Simulation summary

1. NaBa<sub>4</sub>Ta<sub>3</sub>O<sub>12</sub> [Im-3m, no. 229]: GGA-PBEsol formation enthalpy -2.98 eV per atom
2. VS<sub>2</sub>N<sub>3</sub>Br<sub>2</sub> [P-1, no. 2], v<sub>S</sub><sup>×</sup> defect (site 1 of 2), simulation box of 32 atoms: rVV10 calculated energy separation between the highest filled and lowest empty states 0.119 eV
3. Ti<sub>3</sub>Ru<sub>4</sub>Al [I4/mmm, no. 139]: PET-OMAD-S (machine-learned potential) cell volume per atom 13.8 Å^3/atom
4. Y<sub>8</sub>GaAl<sub>2</sub> [P-1, no. 2], Ga<sub>i</sub><sup>×</sup> defect, 33-atom supercell, elemental reference states: PET-OMat-S (machine-learned potential) formation energy -0.54 eV
5. UCu<sub>2</sub>Ge<sub>2</sub> [I4/mmm, no. 139], (100) facet, 6.0 Å thick film: PBEsol+SOC total magnetic moment per atom 0.50 μ_B/atom
6. Au<sub>4</sub>ZnGe [Fddd, no. 70], (010) facet, 11.3 Å thick film: GGA-PBEsol WF 5.02 eV
7. TiCo<sub>2</sub>NiSi<sub>2</sub> [P2<sub>1</sub>/m, no. 11], V<sub>Ni</sub><sup>×</sup> defect, 24-atom supercell, elemental reference states: r²SCAN formation energy 1.57 eV
8. Ir<sub>2</sub>CuAl<sub>4</sub> [R-3m, no. 166], (0001) facet, 13.3 Å thick film: HSE WF 3.90 eV
9. Pt<sub>2</sub>ZnGe<sub>2</sub> [P-3m1, no. 164], (0001) facet, 10.3 Å thick film: r²SCAN mean nearest-neighbour (NN) spacing 2.573 angstrom, separation of the film's two opposite outermost atomic planes 8.515 angstrom, separation of the closest pair of atoms 2.529 angstrom
10. TaWReS<sub>6</sub> [Cm, no. 8], two-dimensional (2D) nanosheet, thickness 1 layer: vdW-DF2 ionisation energy 6.00 eV
11. BiAsSe3, sheet: r²SCAN EA 4.89 eV
12. La<sub>3</sub>Ru<sub>2</sub>Sn<sub>7</sub> [P2/m, no. 10], Al<sub>Sn</sub> defect (site 2 of 4), on 1 of 14 sublattice sites: r²SCAN electronic density of states near the Fermi level (within about 0.4 eV) 0.597 states/eV per atom
13. Fe<sub>2</sub>Co<sub>5</sub>Ge [Pbam, no. 55], (100) facet, 9.7 Å thick film: HSE total magnetic moment per atom 1.90 μ_B/atom
14. V3AsN [Cmcm], (110) surface, 5.9 Å film: GGA-PBEsol WF 3.89 eV
15. RbICl<sub>6</sub> [C2/m, no. 12], Br<sub>Cl</sub> defect (site 1 of 2), on 1 of 24 sublattice sites: SCAN+rVV10 (remark: doubtful: it includes the strain energy of another functional's geometry) ΔE<sub>sub</sub> 0.30 eV
16. SrPtGa [P6<sub>3</sub>/mmc, no. 194], Hg<sub>Ga</sub> defect, on 1 of 8 sublattice sites: r2SCAN-L electronic density of states near the Fermi level (within about 0.4 eV) 0.553 states/eV per atom
17. SrN<sub>6</sub> [Fddd, no. 70], Si<sub>N</sub> defect (3-fold site), on 1 of 36 sublattice sites: SCAN+rVV10 total spin magnetic moment of the cell 1 Bohr magnetons, maximum atom-resolved spin moment 0.325 Bohr magnetons
18. Nb4BC7 [P-6m2]: HSE calculated VBM–CBM gap 0.00 eV
19. anatase titanium dioxide [I4<sub>1</sub>/amd, no. 141], Rh<sub>Ti</sub> defect, on 1 of 10 sublattice sites: PET-OMat-S (machine-learned potential) ΔE<sub>sub</sub> 7.89 eV
20. AgBGeO<sub>4</sub> [I-4, no. 82], (100) facet, 9.7 Å thick film: r²SCAN EA 3.52 eV
21. Mg2Ga3AlO8 [R3m], neutral Mg-on-Ga antisite, 28-atom cell: r2SCAN+rVV10 total spin magnetic moment of the cell 1 Bohr magnetons, maximum atom-resolved spin moment 0.308 Bohr magnetons
22. Cs<sub>2</sub>SrZn<sub>2</sub>S<sub>4</sub> [C2/m, no. 12], (010) facet, 8.1 Å thick film: HISS EA 2.20 eV
23. Fe<sub>2</sub>Ni<sub>10</sub>AsP [I4/mmm, no. 139]: PET-OMat-S (machine-learned potential) G<sub>Hill</sub> 71.05 GPa, E<sub>VRH</sub> 188.6 GPa, maximum phonon frequency at Γ (simulation cell) 381.5 1/cm, excess enthalpy over a mechanical mixture of P4/mmm FeNi<sub>5</sub>P and P4/mmm FeNi<sub>5</sub>As 9.486 meV atom⁻¹, Poisson's ratio from the Hill-averaged bulk and shear moduli 0.327, longitudinal wave velocity of the polycrystalline aggregate 5.843 km s⁻¹
24. A15 Ti<sub>3</sub>Au, Ag<sub>Ti</sub> defect, on 1 of 24 sublattice sites: HSE ΔE<sub>sub</sub> 1.28 eV